PBEsol predicts that the (001) surface of GaNbSi2 (P21) (15.0 Å film) has a WF of 4.50 eV.

PBE predicts that the (001) surface of MgCuAl2 (Cmcm) (7.0 Å film) has a WF of 3.90 eV.

LDA gives ZnPtZr4(100) (C2/m) (thickness t = 5.4 Å) a WF of 3.19 eV.

rVV10 predicts that a 2D sheet of SnSiTe (P4/nmm) (layer number N = 1) has a WF of 5.12 eV.